Calculated properties

According to SG4, the (010) surface of PtCu2Al (space group C2/m) (8.3 Å film) (remark: doubtful) has a density of states within about 0.2 eV of the Fermi level of 0.395 states/eV per atom. According to HSE12, the (110) surface of Sr2AgZn (space group P4/mmm) (10.9 Å film) has a density of states within about 0.2 eV of the Fermi level of 0.655 states/eV per atom.